Q: What does HSE06 hybrid DFT give for a (110)-oriented tetragonal Ca5RhPd4 surface [P4/mmm] (film thickness 9.9 Å) (remark: doubtful: it includes the strain energy of another functional's geometry)?
A: The surface energy is 0.80 J/m².

Task: estimate the r2SCAN meta-GGA result for the point defect V_Si⁰ (site 1 of 8) in monoclinic GeSi2 [Pm] (24-atom supercell, Si-rich conditions) (remark: doubtful).
Answer: ΔEf 3.45 eV